Computed values

Q: What does r2SCAN give for BeAu2SiTe4 in I-42m?
A: The calculated energy band gap is 0.00 eV.

Q: What does HSE06 give for PdB2F8 in C2/m (remark: doubtful: a missing or small moment may come from starting with too little spin, or none)?
A: The calculated energy band gap is 2.51 eV.

Experimentally, SbSeBr (Pnma) has a band gap of 1.92 eV (single crystal, photoconductivity spectrum).
Task: estimate the HLE17 result for SbSeBr in P3m1 (P3m1 site ordering, fraction of unlike pairs = 25%).
Answer: calculated energy band gap 0.00 eV

Q: What does OFR2 give for Hf5Zn3 in P4/mmm?
A: The calculated energy band gap is 0.00 eV.

Q: What does rev-vdW-DF2 give for CdAsI in P2_1/m (biaxially strained by +3% in the (001) plane, cell otherwise fixed)?
A: The calculated energy band gap is 0.00 eV.

Q: What does ωB97X give for C2H12B2N2 in P21/c (at 6 GPa)?
A: The calculated energy band gap is 12.66 eV.

Q: What does PBEsol+DMFT give for BaMg2LaFe in P4/mmm (+1% biaxial strain in the (001) plane)?
A: The calculated energy band gap is 0.00 eV.

Task: estimate the PBEsol result for MnIr3Al2 in P-3m1 (P = 20 GPa).
Answer: calculated energy band gap 0.00 eV